rhombohedral BaYB2O6 (R-3) was studied in DFT-HSE06 (remark: doubtful: the average over energy may be far from the value at the Fermi level itself, and can even change the other way), where its DOS within ~0.2 eV of EF equals 0.719 states/eV per atom.
tetragonal SrScGa (P4/nmm) (lattice parameters set to SrScSn values) was studied in DFT (LDA), where its DOS within ~0.2 eV of EF equals 0.788 states/eV per atom.
hexagonal TaRu7 (P-6m2) was studied in optB86b-vdW, where its DOS within ~0.2 eV of EF equals 0.882 states/eV per atom.
cubic HfRuCoSi (F-43m) was studied in DFT (LDA), where its DOS within ~0.2 eV of EF equals 0.664 states/eV per atom, its average band velocity magnitude at EF equals 2.728 10⁵ m/s, its spin polarisation near the Fermi level equals 15.09 % and its highest spin moment of any atom equals 0.575 μB.
Within DFT-r2SCAN, tetragonal TiVAl6 (P4/mmm) is found to have a DOS within ~0.2 eV of EF of 0.326 states/eV per atom.
Within DFT (LDA), tetragonal LaGa6 (P4/mmm) is found to have a DOS within ~0.2 eV of EF of 0.217 states/eV per atom.
TiAl3-type Pd3In (+2% (110) biaxial strain) was studied in DFT-r2SCAN, where its DOS within ~0.2 eV of EF equals 0.393 states/eV per atom, its average band velocity magnitude at EF equals 6.819 10⁵ m/s, its elastic strain energy equals 8.131 meV per atom and its average in-plane stress (tensile positive) equals 3.978 GPa.
Within DFT-r2SCAN, tetragonal Au2InAl3 (P-4m2) is found to have a DOS within ~0.2 eV of EF of 0.279 states/eV per atom, a Drude ħω_p (rms average over x, y and z) of 7.451 eV, an in-plane Drude plasma frequency of 7.568 eV, a bare c-axis plasma frequency ωp,c of 7.211 eV, a directionally averaged resistivity–mean free path product of 11.01 10⁻¹⁶ Ω m² and an in-plane ρλ product of 10.79 10⁻¹⁶ Ω m².
Within DFT (LDA), triclinic LiSe8 (P-1) is found to have a DOS within ~0.2 eV of EF of 0.197 states/eV per atom.
rock-salt CrC was studied in DFT-HSE06, where its DOS within ~0.2 eV of EF equals 0.161 states/eV per atom, its spin polarisation near the Fermi level equals 63.40 % and its highest spin moment of any atom equals 2.316 μB.
tetragonal Rh2AgIn3 (P4/mmm) was studied in DFT (LDA), where its DOS within ~0.2 eV of EF equals 0.440 states/eV per atom.
hexagonal V3MoN4 (P-6m2) was studied in DFT (LDA), where its DOS within ~0.2 eV of EF equals 0.332 states/eV per atom.
Within r2SCAN+SOC, orthorhombic VPt2 (Cmcm) is found to have a DOS within ~0.2 eV of EF of 0.911 states/eV per atom.
Within optB86b-vdW, trigonal Zr3WIn2C2 (P3m1) is found to have a DOS within ~0.2 eV of EF of 0.334 states/eV per atom.
Within TPSS, Be5Co (F-43m) is found to have a DOS within ~0.2 eV of EF of 0.460 states/eV per atom.
Within mBEEF, hexagonal La2GaAl2Ge (P-6m2) (+0.5% (0001) biaxial strain) is found to have a DOS within ~0.2 eV of EF of 0.409 states/eV per atom and an average in-plane stress (tensile positive) of 0.814 GPa.